Computed values

| Formula | Symmetry | Case | Theory | Remark | Result |
|---|---|---|---|---|---|
| a-InGaZnO (In:Ga:Zn = 1:2:1) | - | O atom (bonded to 1 In and 2 Ga; 3.95 Å from the defect) at an O vacancy holding two H (charge +2; as one H on metal and a hydroxyl; the missing O was bonded to 2 In, 1 Ga and 1 Zn; nearest metals Zn at 2.0 Å, Ga at 2.1 Å, In at 2.5 Å, In at 2.9 Å and Ga at 3.2 Å) | DFT (r2SCAN) | not checked against measurements; a learned potential made the glass; without the cell's charged background, about 0.2 eV higher per unit of positive charge; with the core hole its sign may differ | initial-state ΔBE(O 1s) vs. the O mean in the defect-free film 0.32 eV; initial-state chemical shift of the O 1s XPS binding energy from the same atom's defect-free value -0.09 eV |
| P_Si at the CoSi2(111)/β-Si3N4(0001) coincidence interface (Si-terminated CoSi2) | - | solute coverage 1 atom per 0.49 nm², 4:1 coincidence cell, 0° rotation, Si3N4 strained -1.2% and -1.2% | RPBE | not checked against measurements; an idealized interface, with no sites tried inside the Si3N4 | ΔE_seg for the lowest-energy segregation site, bulk CoSi2 substitutional reference (negative = attractive) 0.02 eV |
| pyridine adsorbed on bare Cu(100) | - | coverage 0.99 per nm², intact | r²SCAN+rVV10 | - | shortest C-Cu bond length between adsorbate and surface 2.16 Å; shortest N-Cu bond length between adsorbate and surface 2.02 Å; largest change in carbon-carbon bond length on adsorption 0.040 Å; largest change in carbon-nitrogen bond length on adsorption 0.034 Å |
| alpha-quartz silicon(IV) oxide | P3_221 | O-O pair (O_i–O_i), charge 0, spin 1, about C1 symmetry, nucleus: O with 1 O at 1.20 Å, part of the defect and with the most spin | hybrid DFT (HSE06) | - | ¹⁷O principal hyperfine coupling constant (smallest in magnitude) 59.5 MHz; oxygen-17 hyperfine interaction tensor eigenvalue with the middle absolute value -77.8 MHz; ¹⁷O A-tensor eigenvalue of largest magnitude -86.5 MHz; core correction A1c to the ¹⁷O Fermi-contact hyperfine coupling 76.4 MHz |
| gaseous RuMeF | - | name: fluoro(methyl)ruthenium | PBE0-D3(BJ)//ωB97X-D3(BJ) | - | triplet–quintet electronic energy gap, E(triplet) − E(quintet) 0.40 eV |
| the gas-phase ion-pair formation e⁻ + SnF(NH2)3 → SnF(NH2)2⁺ + NH2⁻ + e⁻ | - | - | PBE0-D3(BJ)//ωB97X-D3(BJ) | not checked against measurements | thermodynamic energy threshold E_thr at 0 K 10.01 eV |
| I atom transfer from adsorbed CH3I to the Al-terminated Al3Ti(110) surface, leaving CH3* | - | - | rev-vdW-DF2 | - | transition-state C–I bond length for the bond being broken 2.62 Å; ν‡ (magnitude of the imaginary frequency, fixed slab) 336 cm-1; net Bader charge of the adsorbate at the transition state -0.43 e; ZPE correction to Ea,fwd -0.05 eV |
| α-aluminum(III) oxide | R-3c | substitutional Se on the O site (SeO) | hybrid DFT (HSE06) | the host's gap may be too narrow | (4+/5+) thermodynamic transition level above the valence band edge 1.10 eV; (4+/5+) thermodynamic transition level below the conduction band edge 7.01 eV |
| the aqueous equilibrium [MoF4(H2O)2]⁻ + F⁻ ⇌ [MoF5(H2O)]²⁻ + H2O | - | - | r²SCAN-D4/SMD//B3LYP-D4 with no outer waters | the same calculation in ωB97M-V/SMD missed its lab check; the method's mean absolute error on like measurements is 8.8 log units | binding constant expressed as log10 K at 25 °C 11.6 |
| substitutional H on an O site in amorphous indium zinc oxide (In/Zn = 1/5) | - | averaged across sites | r²SCAN + transition-state theory | a learned potential made the glass; not checked against measurements | log10 rate constant (s⁻¹) at 100 °C for M–H → M′–H transfer over the lowest barrier, q = +1 -3.2; log10 rate constant (s⁻¹) at 250 °C for M–H → M′–H transfer over the lowest barrier, q = +1 1.5; log10 rate constant (s⁻¹) at 400 °C for M–H → M′–H transfer over the lowest barrier, q = +1 4.1 |
| 2×1-reconstructed Si(001) with rebonded SB steps, otherwise H-terminated | - | reaction Si2H6(g) → Si2H5* + H* (dissociative adsorption) at the two atoms of the upper terrace's last dimer (bare Si and bare Si), 4.73 nm² slab cell | transition-state theory on HSE06-D3(BJ)//r²SCAN+rVV10 with a CCSD(T) cluster correction | r2SCAN+rVV10 missed its lab check on barriers; a bare dimer is flat rather than buckled in some state | decadic logarithm of the rate per available site in 1/s, from the gas phase over the barrier, at 1 Torr and 400 °C 1.5; decadic logarithm of the rate per available site in 1/s, from the gas phase over the barrier, at 1 Torr and 600 °C 1.5; decadic logarithm of the rate per available site in 1/s, from the gas phase over the barrier, at 1 Torr and 800 °C 1.6; decadic logarithm of the rate per available site in 1/s, from the gas phase over the barrier, at 1 Torr and 1000 °C 1.7 |
| nickel disilicide | Fm-3m | disorder due to antisite defects, S_LRO = 0.74, versus 1 for the ordered crystal and 0 for random site occupancy | r²SCAN on PBEsol geometries | - | DOS at EF 0.27 states/(eV atom); E − E_perfect per atom 0.137 eV/atom |
| CH2C(O)CHCCHC(ads) → CHC(O)CHCCHC(ads) + H(ads) on the Ru(0001) surface | - | - | RPBE//rev-vdW-DF2 | not checked against measurements | ΔE of reaction with adsorbates at infinite separation 0.34 eV |
| the gas-phase dissociation CrO2H2⁻ → CrO2H + H⁻ | - | - | ωB97M-V//ωB97X-D3(BJ) | not checked against measurements; unsure, as CCSD(T) disagrees; the double hybrid and the other functionals disagree | fragmentation energy at 0 K 4.73 eV |
| Br atom elimination from SeOBr2 upon gas-phase electron capture to leave the SeOBr⁻ anion | - | - | r²SCAN-D4//ωB97X-D3(BJ) | not checked against measurements; a ground state's spin is unsure | thermodynamic energy threshold E_thr at 0 K -0.38 eV |
| O⁺ fragment ion production via e⁻ + ReO2(NH2) → ReO(NH2) + O⁺ + 2e⁻ in the gas phase | - | - | B2GP-PLYP-D3(BJ)//ωB97X-D3(BJ) | not checked against measurements | thermodynamic energy threshold E_thr at 0 K 21.10 eV |
| TiN | Fm-3m | Zn on N's site, rich limits set by the pure elements or spontaneous vacancies, ignoring other compounds | RPBE on r²SCAN geometries | not checked against measurements | Zn impurity formation energy in the Ti-rich limit, referenced to bulk Zn 4.36 eV; Zn impurity formation energy in the N-rich limit, referenced to bulk Zn 6.12 eV |
| initially bare GaAs(110), after adsorbing 4.4 Cl per nm² | - | reaction Cl(g) → Cl(surface), 1.35 nm² cell | RPBE//r²SCAN+rVV10 | r2SCAN+rVV10 missed its lab check on metals; a rebuilt layer, which a real surface needn't reach | coverage-averaged reaction energy, 0 → this coverage -2.77 eV |
| decomposition of adsorbed SiCl3OC(CH3)(CHC(CH3)(O)) to adsorbed SiCl2OC(CH3)(CHC(CH3)(O)) and an adsorbed chlorine atom on the silicon-terminated (011) surface of RhSi in the MnP structure (indexed with b < a < c) | - | - | rev-vdW-DF2 | this method missed its lab check | TS energy vs. gas-phase reactant -1.28 eV |
| HBr adsorbed on Ge(100)-(2×1), with one Cl on each dimer atom | - | coverage 0.78 per nm², intact | r²SCAN+rVV10 | not checked against measurements | adsorption energy (negative if bound) -0.17 eV |
| Pca2₁ HfO2 with 6.25% Cr on cation sites, compensated by vacancies on 1.56% of O sites | - | zero external stress, random alloy modelled by one Hf30Cr2O63 SQS | hybrid DFT (HSE06) | not checked against measurements | direction-averaged optical permittivity 4.43 |
| Mg/Ti co-substituted wurtzite AlN with cation-site fractions of 8.33% Mg and 8.33% Ti | - | -3% biaxially strained (0001) film, disorder represented by a single Al40Mg4Ti4N48 SQS, concerted polarization flip through the flat-layered hexagonal structure | r²SCAN+rVV10 | - | mean anion–cation relative displacement 1.269 Å; effective anion charge averaged over the switching path -2.92 e |
| iridium (100) surface, bare before adsorption, with 13.6 × 10¹⁴ H atoms/cm² adsorbed | - | reaction 1/2 H2(g) → H(surface), lateral cell area of 1.18 nm² | RPBE//r²SCAN+rVV10 | r2SCAN+rVV10 missed its lab check | coverage-averaged reaction energy, 0 → this coverage -0.53 eV; mean differential reaction energy over the coverage step from 10.2 per nm² to this coverage -0.55 eV |
| gaseous Ni(OMe)2 | - | name: dimethoxonickel | ωB97X-D3(BJ) | - | net Hirshfeld charge on the Ni atom 0.45 e; partial charge on each coordinated methoxy group in the Hirshfeld scheme -0.23 e; Hirshfeld spin density on Ni 1.53; Hirshfeld spin population of each OMe group 0.24 |